Crystal	System	Theory	Remark	Result
(101)-oriented alpha-cristobalite SiO₂ with 4.9 Q3 Si-OH surface sites per nm²	band of the O-H stretch of weakly hydrogen-bonded OH bonded to Hf and Si (one mode per cell) at the reacting site after the step O-HfI3* + NH3 → O-HfI2(NH2)* + HI (earlier: HfI4 binds at O-H and loses I as HI), 1.6 nm² surface cell	DFT (PBEsol)	another conformer than in r2SCAN+rVV10; the product may have lower forms	mean length of the stretching bonds 0.986 Å
β-Si3N4(10-10) with 4.5 NH2 and 4.5 NH per nm²	band of the N-H stretch of NH bonded to two Si (2 modes per cell) at the reacting site after the step N-H* + Hf(NMe2)4 → N-Hf(NMe2)3* + HNMe2, 1.3 nm² cell	DFT (PBEsol)	the product may have lower forms	mean length of the stretching bonds 1.022 Å
bare monoclinic HfO2(-111)	band of the antisymmetric Mo-F stretch of F bonded to Mo (one mode per cell) at the reacting site after the step MoF6 → MoF5* + F*, 1.3 nm² cell	r²SCAN+rVV10	other bonds also changed, which the equation doesn't show; the product may have lower forms	mean length of the stretching bonds 1.847 Å; Cartesian force constant between the bond's two atoms (along the bond) 22.9 eV/Å²
(2×1) reconstruction of clean Si(001)	band of the antisymmetric Si-Cl stretch of Cl bonded to Si (2 modes per cell) at the reacting site after the step SiHCl3(g) → SiCl3* + H* (at the two atoms of one dimer (bare Si and bare Ge)), 2.4 nm² surface cell	r²SCAN+rVV10	the product may have lower forms	mean length of the stretching bonds 2.046 Å; Cartesian force constant between the bond's two atoms (along the bond) 14.7 eV/Å²